Q: What does PET-OMat-S (machine-learned potential) give for AlHg2LiSe4 (I-42m, no. 121)?
A: The lowest q = 0 optical phonon frequency ν_opt (minus sign if imaginary) is 26.78 1/cm.

Q: What does PET-OMat-S (machine-learned potential) give for Nb2CrFe3 (P63/mmc)?
A: The lowest q = 0 optical phonon frequency ν_opt (minus sign if imaginary) is 75.70 1/cm.

Task: estimate the PET-OMat-S (machine-learned potential) result for Hg2Mn2MgTe5 (Imm2, no. 44).
Answer: lowest q = 0 optical phonon frequency ν_opt (minus sign if imaginary) 20.98 1/cm

Task: estimate the HSE result for AlCoRuZr (F-43m, no. 216) (remark: doubtful: the cell isn't fully relaxed).
Answer: lowest q = 0 optical phonon frequency ν_opt (minus sign if imaginary) 238.0 1/cm

Q: What does MACE-MPA-0 (machine-learned potential) give for BiIn3Au2Ag10 (Pmmm, no. 47)?
A: The lowest q = 0 optical phonon frequency ν_opt (minus sign if imaginary) is 33.64 1/cm.

Task: estimate the HISS result for HfLi2K2Te4 (C2/m, no. 12).
Answer: lowest q = 0 optical phonon frequency ν_opt (minus sign if imaginary) 59.01 1/cm

Task: estimate the PET-OMAD-S (machine-learned potential) result for W2GeSi3 (Cm).
Answer: lowest q = 0 optical phonon frequency ν_opt (minus sign if imaginary) 126.5 1/cm

Task: estimate the MACE-MPA-0 (machine-learned potential) result for Hf6CSb (R-3, no. 148).
Answer: lowest q = 0 optical phonon frequency ν_opt (minus sign if imaginary) 49.89 1/cm

Task: estimate the r²SCAN+D3(BJ) result for C4H10N2O4 (P212121, no. 19) (under 8 GPa).
Answer: lowest q = 0 optical phonon frequency ν_opt (minus sign if imaginary) 51.37 1/cm

Q: What does PET-MAD-S 1.6+D3(BJ) (machine-learned potential) give for C8H6I2N2 (Pca21, no. 29)?
A: The lowest q = 0 optical phonon frequency ν_opt (minus sign if imaginary) is 14.12 1/cm.

Task: estimate the GGA-PBEsol result for AlNiCo2 (P4/mmm, no. 123).
Answer: lowest q = 0 optical phonon frequency ν_opt (minus sign if imaginary) 187.6 1/cm

Q: What does PET-MAD-S 1.6+D3(BJ) (machine-learned potential) give for TiNAt (Pmmn, no. 59)?
A: The lowest q = 0 optical phonon frequency ν_opt (minus sign if imaginary) is 36.87 1/cm.

Q: What does SevenNet-l3i5 (machine-learned potential) give for LaNaSeSO8 (P3m1)?
A: The lowest q = 0 optical phonon frequency ν_opt (minus sign if imaginary) is -86.02 1/cm.

Q: What does PET-OMat-S (machine-learned potential) give for CdBe2HgS4 (I-42m)?
A: The lowest q = 0 optical phonon frequency ν_opt (minus sign if imaginary) is 65.98 1/cm.

Task: estimate the MACE-MPA-0 (machine-learned potential) result for SnAu3 (Pmmn, no. 59).
Answer: lowest q = 0 optical phonon frequency ν_opt (minus sign if imaginary) 15.94 1/cm

Task: estimate the GGA-PBEsol result for HfZrTi2Fe2Ru2 (P-4m2).
Answer: lowest q = 0 optical phonon frequency ν_opt (minus sign if imaginary) 105.4 1/cm

Q: What does HSE give for PbTi2N (R-3m, no. 166)?
A: The lowest q = 0 optical phonon frequency ν_opt (minus sign if imaginary) is 80.41 1/cm.

Task: estimate the PET-OMat-S (machine-learned potential) result for Sn4Al2Sr3 (C2/m, no. 12).
Answer: lowest q = 0 optical phonon frequency ν_opt (minus sign if imaginary) 28.13 1/cm

Task: estimate the HSE result for AlPtCoTi (I-4m2, no. 119).
Answer: lowest q = 0 optical phonon frequency ν_opt (minus sign if imaginary) 134.6 1/cm

Q: What does PET-OMAD-S+D3(BJ) (machine-learned potential) give for Mo2ZrS8 (P-3m1, no. 164)?
A: The lowest q = 0 optical phonon frequency ν_opt (minus sign if imaginary) is 33.52 1/cm.

Task: estimate the GGA-PBEsol result for PbTa5 (Cmmm, no. 65).
Answer: lowest q = 0 optical phonon frequency ν_opt (minus sign if imaginary) 62.37 1/cm

Q: What does GFN1-xTB (tight binding) give for a two-dimensional structure of ordered W0.5Mo0.5S1.5Se0.5?
A: The lowest q = 0 optical phonon frequency ν_opt (minus sign if imaginary) is 104.4 1/cm.

Q: What does MACE-MPA-0 (machine-learned potential) give for ordered Cu2ZnSi0.5Ge0.5O2Te2 (Amm2, no. 38) (remark: doubtful: it relaxed to a cell whose proportions differ from the given one's by over 8%)?
A: The lowest q = 0 optical phonon frequency ν_opt (minus sign if imaginary) is -27.43 1/cm.

Task: estimate the rVV10 result for C8H4N2Se2 (P21/c, no. 14).
Answer: lowest q = 0 optical phonon frequency ν_opt (minus sign if imaginary) 33.78 1/cm